α-cristobalite SiO₂(101) surface with 4.9 single silanol groups per nm², O atom (in C5H13O2Si; bonded to C and Si; accepting an H bond from O; one of 2 alike) of the adsorbed product of the step O-H* + Si(nPr)(OMe)3 → O-Si(nPr)(OMe)2* + MeOH, at a coverage of 0.61/nm² / r2SCAN on r2SCAN+rVV10 geometries (remark: the product may have lower forms) / ground-state partial charge on O from Bader analysis -1.39 e / QTAIM charge of O in the presence of the core hole, including the hole's charge -0.79 e / extra electrons in the adsorbate's Bader volumes with the core hole relative to the ground state (overestimate of charge transfer) 0.10
monoclinic HfO₂, defect pair of a W-on-Hf substitution and the O self-interstitial (W_{Hf}–Oᵢ), charge state 0 / r2SCAN meta-GGA / Bader effective charge of an individual O atom at a distance of 3.4 Å from the defect center -1.27 e / Bader effective charge of an individual O atom at a distance of 3.5 Å from the defect center -1.29 e / Bader effective charge of an individual Hf atom at a distance of 4.5 Å from the defect center 2.66 e